Computed values

## InSn3Te4 [P4/mmm], Ge replacing Sn (Ge_Sn) (site 1 of 2), on 1 of 12 sublattice sites
PET-OMAD-S (machine-learned potential) results
substitution energy: 0.47 eV

## AgPd2Sn [P4/mmm], Au replacing Pd (Au_Pd) (next to 8 Pd and 4 Sn), on 1 of 16 sublattice sites
MACE-MPA-0 (machine-learned potential) results
substitution energy: 0.62 eV

## Al5IrNiRu3 [P4mm], Cu replacing Ni (Cu_Ni), on 1 of 4 sublattice sites
optB88-vdW results
remark: doubtful: it includes the strain energy of another functional's geometry
substitution energy: 0.66 eV

## Pd4RhZn5 [P4/mmm], Cd replacing Zn (Cd_Zn) (site 1 of 3), on 1 of 20 sublattice sites
vdW-DF3-opt1 results
remark: doubtful: it includes the strain energy of another functional's geometry
substitution energy: 0.63 eV

## Ba3Cr2O8 [R-3m], La substituting for Ba (6-fold site), 1 in 6
r2SCAN+rVV10 results
remark: doubtful: it includes the strain energy of another functional's geometry
substitution energy: -1.51 eV

## AlIn2N2P [Pm], Si replacing P (Si_P) (next to 4 In), on 1 of 4 sublattice sites
r2SCAN results
substitution energy: 1.78 eV

## InAl3B2As6 [P1, no. 1], Zn substituting for B (site 1 of 2), 1 of 8 replaced
PBEsol results
remark: doubtful
substitution energy: -1.95 eV

## Ge4SeTe3 [Pm], Sb replacing Se (Sb_Se), on 1 of 4 sublattice sites
SevenNet-l3i5 (machine-learned potential) results
substitution energy: 0.87 eV

## Ag2GeMnS4 [I-4], As replacing S (As_S), on 1 of 16 sublattice sites
HSE06 results
remark: doubtful: it includes the strain energy of another functional's geometry
substitution energy: 1.98 eV

## Cu2S4SnZn [I-4], Y replacing Sn (Y_Sn), on 1 of 4 sublattice sites
HSE06 results
remark: doubtful: it includes the strain energy of another functional's geometry
substitution energy: -2.53 eV

## In5GaP2Sb4 [Pmm2], Cd substituting for In (site 4 of 5), 1 in 10
HSE06 results
remark: doubtful: it includes the strain energy of another functional's geometry
substitution energy: 0.69 eV

## IrCo7 [Fm-3m], Ni substituting for Co (next to 12 Co), 1 in 28
HSE06 results
remark: doubtful: it includes the strain energy of another functional's geometry
substitution energy: 0.19 eV

## Te3Zr [P21/m], Ti replacing Zr (Ti_Zr), on 1 of 8 sublattice sites
vdW-DF2 results
substitution energy: 0.97 eV

## CoCrO4 [C2/c], V substituting for Cr, 1 in 6
r2SCAN+rVV10 results
remark: doubtful: it includes the strain energy of another functional's geometry
substitution energy: -0.92 eV

## ferroelectric LiO3Ta, Ga replacing Li (Ga_Li), on 1 of 8 sublattice sites
LAK results
remark: doubtful: it includes the strain energy of another functional's geometry
substitution energy: 5.15 eV

## Pb3Se4Sn [Pmn21], Ge replacing Pb (Ge_Pb) (site 1 of 2), on 1 of 12 sublattice sites
PBEsol results
substitution energy: 0.74 eV

## C3Hf2Nb [P-3m1], Ti replacing Nb (Ti_Nb), on 1 of 4 sublattice sites
r2SCAN+rVV10+SOC results
substitution energy: -0.56 eV

## Mg6PtRh2 [P-3m1], Zn replacing Pt (Zn_Pt), on 1 of 4 sublattice sites
OFR2 results
remark: doubtful: it includes the strain energy of another functional's geometry
substitution energy: 1.86 eV

## α-BaO8P2Zr [C2/m], S replacing O (S_O) (site 2 of 3), on 1 of 32 sublattice sites
r2SCAN+rVV10 results
substitution energy: 2.76 eV

## InN3Sc2 [Pmmm], Al replacing In (Al_In), on 1 of 4 sublattice sites
r2SCAN results
substitution energy: -2.50 eV

## AlInO2 [R-3m], Si replacing Al (Si_Al), on 1 of 7 sublattice sites
PET-OMAD-S (machine-learned potential) results
substitution energy: 0.59 eV

## 15R-ZnS [R3m], Ag substituting for Zn (site 4 of 5), 1 in 15
PET-OMAD-S (machine-learned potential) results
substitution energy: 2.16 eV

## CaTi2O4 [Cmcm], Re substituting for Ti, 1 in 12
rev-vdW-DF2 results
remark: doubtful: it includes the strain energy of another functional's geometry
substitution energy: 5.33 eV

## orthorhombic N2SiZn, Au replacing Si (Au_Si), on 1 of 8 sublattice sites
r2SCAN results
substitution energy: 9.84 eV

## GeSi2Sn [R3m], Sb replacing Sn (Sb_Sn) (site 1 of 2), on 1 of 8 sublattice sites
HSE06 results
substitution energy: 0.75 eV

## chalcopyrite CdGeP2 [I-42d], Ta replacing Ge (Ta_Ge), on 1 of 8 sublattice sites
LDA results
remark: doubtful: it includes the strain energy of another functional's geometry
substitution energy: 0.75 eV

## Sn2Sr [P-3m1], Zn replacing Sn (Zn_Sn), on 1 of 18 sublattice sites
PBEsol results
remark: doubtful
substitution energy: 0.50 eV

## CsCl-type AlRu, Bi replacing Al, 1 of 16 replaced
MS-B86bl results
remark: doubtful: it includes the strain energy of another functional's geometry
substitution energy: 2.73 eV

## BaSe4SrTi [P21/m], Zr replacing Ti (Zr_Ti), on 1 of 4 sublattice sites
mBEEF results
remark: doubtful: it includes the strain energy of another functional's geometry
substitution energy: -0.39 eV

## ZrTi5NbN7 [Cm], O substituting for N (site 1 of 7), 1 in 21
MACE-MPA-0 (machine-learned potential) results
substitution energy: -1.63 eV

## Ge2LaNiZn [I-4m2], Au replacing Zn (Au_Zn), on 1 of 5 sublattice sites
r2SCAN+rVV10 results
substitution energy: 0.17 eV

## TiNb3B4 [Pmm2], Ga substituting for B (site 4 of 4), 1 in 16
PBEsol results
substitution energy: 2.20 eV